First-principles data

formula	space group	system	theory	remark	result
ScN	-	(001) film, about 14 Å thick, with Al for the outermost Sc	PBE	-	electron affinity 5.06 eV
tetragonal InAlN$_{2}$(110) surface	I$\bar{4}$2d	8.3 Å thick	PBEsol	-	ionization energy 5.30 eV
orthorhombic TiTaSi$_{4}$(110) surface	F222	8.3 Å thick	r²SCAN	-	γ$_{surf}$ 2.55 J/m²
orthorhombic GdScSi$_{2}$(110) surface	Amm2	8.4 Å thick	r²SCAN	-	density of electronic states g(E) within roughly 0.2 eV on either side of the Fermi level 0.631 states/eV per atom; degree of spin polarisation around E$_{F}$ 9.17 %; maximum local spin moment 7.137 μ_B
tetragonal TaNiAl$_{2}$	I$\bar{4}$m2	-	PBE	-	density of electronic states g(E) within roughly 0.2 eV on either side of the Fermi level 0.781 states/eV per atom; average Fermi velocity 3.239 10⁵ m/s
trigonal LiCuSn$_{2}$	P$\bar{3}$m1	-	PBE	-	density of electronic states g(E) within roughly 0.2 eV on either side of the Fermi level 0.346 states/eV per atom; average Fermi velocity 9.201 10⁵ m/s
rhombohedral Si$_{7}$C	R3	As dopant on a C site, 1-in-4 replacement	r²SCAN	-	substitution energy -0.83 eV
L12 PdAu$_{3}$	Pm$\bar{3}$m	-	PBEsol	-	mass per unit volume 17.74 g cm⁻³; average nearest-neighbor distance 2.847 angstrom; length of lattice vector a 4.026 angstrom; average distance d$_{avg}$ from Pd to the 12 nearest atoms 2.847 angstrom; average distance d$_{avg}$ from Au to the 12 nearest atoms 2.847 angstrom
rhombohedral Cr$_{2}$Cl$_{3}$Br$_{3}$	R3	freestanding sheet, 2L	LDA	-	maximum local spin moment 2.999 μ_B
trigonal Ba$_{2}$SrSn$_{3}$O$_{9}$	P$\bar{3}$m1	-	HSE06	-	computed band gap E$_{g}$ 2.59 eV
BaAg2TiSe4	I222	(001) surface, 8.4 Å film	PBEsol	-	γ$_{surf}$ 0.25 J/m²
GaTe	-	freestanding sheet	PBE	-	electron affinity 3.79 eV
trigonal MgZnO$_{2}$	P3m1	neutral Zn monovacancy (site 1 of 3), supercell of 36 atoms	LDA	doubtful: the moment doesn't fit the electron count, so bands are partly filled on this k-mesh	cell spin magnetic moment 1.75 μ_B; maximum local spin moment 0.275 μ_B
rhombohedral ScInO$_{3}$	R$\bar{3}$	-	r²SCAN	-	length of lattice vector a 5.476 angstrom; c lattice constant 15.19 angstrom
orthorhombic ZnCdIn$_{2}$Al$_{2}$O$_{8}$	Imm2	-	MACE-MPA-0 (machine-learned potential)	-	K$_{0}$ 148 GPa
tetragonal SnCO$_{4}$(100) surface	I$\bar{4}$	9.7 Å thick	PBE	-	electron affinity 6.26 eV
orthorhombic TaNb(100) surface	Cmmm	9.8 Å thick	AM05	-	work function 2.99 eV
monoclinic Y$_{9}$Sc$_{2}$InN$_{12}$	C2/m	-	PET-OMAD-S (machine-learned potential)	-	polycrystalline transverse sound velocity 4.407 km s⁻¹; Θ$_{D}$ (elastic) 608.1 K
trigonal TaSi$_{5}$C$_{6}$	P3m1	-	GFN1-xTB (tight binding)	-	elastic stiffness c44 74.80 GPa; Voigt-Reuss-Hill Poisson ratio ν$_{VRH}$ 0.271
orthorhombic SnSi$_{2}$CGe$_{2}$(010) surface	Imm2	5.8 Å thick	PBEsol+D3(BJ)	-	computed band gap E$_{g}$ 0.00 eV
rhombohedral RbSbF$_{6}$(11$\bar{2}$0) surface	R$\bar{3}$	15.5 Å thick	PBEsol	-	ionization energy 9.69 eV
tetragonal YScPb	I4/mmm	-	PBE	-	density of electronic states g(E) within roughly 0.2 eV on either side of the Fermi level 1.335 states/eV per atom
cubic CoNi$_{3}$Al$_{4}$	Im$\bar{3}$m	neutral Ni-on-Al antisite, supercell of 32 atoms	PBEsol	-	density of electronic states g(E) within roughly 0.4 eV on either side of the Fermi level 0.544 states/eV per atom; degree of spin polarisation around E$_{F}$ -8.75 %; maximum local spin moment 0.650 μ_B
tetragonal InGaAs$_{2}$	P$\bar{4}$m2	neutral In monovacancy (site 1 of 2), 24-atom cell, chemical potentials of the pure elements	PBEsol	-	formation energy E$_{f}$ 3.08 eV
GeSi3	C2/m	(100) surface, 18.9 Å film, hydrogen-capped	LDA	-	computed band gap E$_{g}$ 0.66 eV
Ta2Nb3N5	P-6m2	neutral Ta vacancy, 40-atom cell	PBEsol	-	density of electronic states g(E) within roughly 0.4 eV on either side of the Fermi level 0.220 states/eV per atom
TaNbAs2SbP	Cm	-	PET-OMat-S (machine-learned potential)	-	cell volume per atom 19.2 Å^3/atom
trigonal PdTeSe(11$\bar{2}$0) surface	P3m1	5.9 Å thick	PBEsol	-	work function 4.97 eV
W3Mo	R-3m	under +1% of biaxial strain in the (0001) plane ({111} on the underlying cubic axes)	PBE	-	length of lattice vector a 9.084 angstrom; c lattice constant 2.727 angstrom
ZrSn2	Fddd	-	PBE	-	formation energy -0.43 eV/atom
orthorhombic YSc$_{3}$InN$_{5}$	Imm2	-	PBEsol	-	orientationally averaged effective hole mass (harmonic average) 0.450 m_e; G$_{H}$ 130.0 GPa; Hill-averaged Young's modulus 318.7 GPa; Voigt-Reuss-Hill Poisson ratio ν$_{VRH}$ 0.226; aggregate compressional wave velocity V$_{P}$ 8.092 km s⁻¹
MnFeTe2	P-3m1	(10-10) surface, 7.0 Å film	PBEsol	-	magnetic moment 1.25 μ_B/atom